Computed values

* LaTaP2Cl2 in R-3m: PET-MAD-S 1.6 (machine-learned potential) atomic volume 23.4 A^3/atom
* Ga5ScN6 in P3m1, at the lattice parameters of Ga5AlN6: DFT-PBE mean distance to the closest neighbouring atom 1.948 Å, ⟨d_NN⟩ (Sc site, 4-fold coordination) 2.024 Å